crystal	theory	remark	result
H-transfer step from adsorbed SiH3Cl to the Mo(110) surface, SiH3Cl* → SiH2Cl* + H*	harmonic transition-state theory on optB88-vdW//rev-vdW-DF2	the same calculation in rev-vdW-DF2 missed its lab check on barriers; it probably has a faster way to split; no saddle, as the path falls straight to the products	log10 of the forward rate constant in s⁻¹ (200 °C) 12.7; log10 of the forward rate constant in s⁻¹ (300 °C) 12.8; log10 of the forward rate constant in s⁻¹ (400 °C) 12.8; log10 of the backward rate constant in s⁻¹ (300 °C, per site at unit coverages) 8.6; log10 of the reaction probability per collision from the gas (300 °C) 0.0
O-transfer step from adsorbed CH2CO to the Co(0001) surface, CH2CO* → CH2C* + O*	harmonic transition-state theory on r2SCAN+rVV10//rev-vdW-DF2	the same calculation in rev-vdW-DF2 missed its lab check on barriers	log10 of the forward rate constant in s⁻¹ (200 °C) 5.1; log10 of the forward rate constant in s⁻¹ (300 °C) 6.5; log10 of the forward rate constant in s⁻¹ (400 °C) 7.5; log10 of the backward rate constant in s⁻¹ (300 °C, per site at unit coverages) 1.1; log10 of the reaction probability per collision from the gas (300 °C) 0.0
the reaction COH* → CO* + H* on Si-terminated C49-TiSi2(021) (axes a < c < b)	harmonic transition-state theory on rev-vdW-DF2	this method missed its lab check on barriers	log10 of the forward rate constant in s⁻¹ (200 °C) 7.3; log10 of the forward rate constant in s⁻¹ (300 °C) 8.1; log10 of the forward rate constant in s⁻¹ (400 °C) 8.8; log10 of the backward rate constant in s⁻¹ (300 °C, per site at unit coverages) 1.2
Langmuir–Hinshelwood reaction between Si2H6* and I* giving SiH3SiH2* and HI* on Si-terminated HfSi(210) (axis convention b < c < a)	harmonic transition-state theory on rev-vdW-DF2	this method missed its lab check on barriers	log10 of the forward rate constant in s⁻¹ (200 °C, per site at unit coverages) -0.8; log10 of the forward rate constant in s⁻¹ (300 °C, per site at unit coverages) 1.8; log10 of the forward rate constant in s⁻¹ (400 °C, per site at unit coverages) 3.6; log10 of the backward rate constant in s⁻¹ (300 °C, per site at unit coverages) 8.5
formation of adsorbed fluorine and phosphorus atoms from adsorbed PF on silicon-terminated hexagonal MoSi2(10-11)	harmonic transition-state theory on r2SCAN+rVV10//rev-vdW-DF2	the same calculation in rev-vdW-DF2 missed its lab check on barriers	log10 of the forward rate constant in s⁻¹ (200 °C) 7.4; log10 of the forward rate constant in s⁻¹ (300 °C) 8.4; log10 of the forward rate constant in s⁻¹ (400 °C) 9.0; log10 of the backward rate constant in s⁻¹ (300 °C, per site at unit coverages) -5.0
elementary step CH2CHC* + O* → CHCHC* + OH* on Ir(111)	harmonic transition-state theory on RPBE//rev-vdW-DF2	-	log10 of the forward rate constant in s⁻¹ (200 °C, per site at unit coverages) -1.0; log10 of the forward rate constant in s⁻¹ (300 °C, per site at unit coverages) 1.5; log10 of the forward rate constant in s⁻¹ (400 °C, per site at unit coverages) 3.2; log10 of the backward rate constant in s⁻¹ (300 °C, per site at unit coverages) 4.6
the reaction AlCl2F* → AlClF* + Cl* on Al/Co-terminated CoAl(110)	harmonic transition-state theory on r2SCAN+rVV10//rev-vdW-DF2	the same calculation in rev-vdW-DF2 missed its lab check on barriers; the slab's lower magnetic state isn't used	log10 of the forward rate constant in s⁻¹ (200 °C) 11.9; log10 of the forward rate constant in s⁻¹ (300 °C) 12.0; log10 of the forward rate constant in s⁻¹ (400 °C) 12.1; log10 of the backward rate constant in s⁻¹ (300 °C, per site at unit coverages) 8.1; log10 of the reaction probability per collision from the gas (300 °C) 0.0
elementary step *BO → *B + *O on the Al/Ir-terminated (110) surface of IrAl	harmonic transition-state theory on RPBE//rev-vdW-DF2	-	log10 of the forward rate constant in s⁻¹ (200 °C) -7.8; log10 of the forward rate constant in s⁻¹ (300 °C) -4.2; log10 of the forward rate constant in s⁻¹ (400 °C) -1.7; log10 of the backward rate constant in s⁻¹ (300 °C, per site at unit coverages) 5.7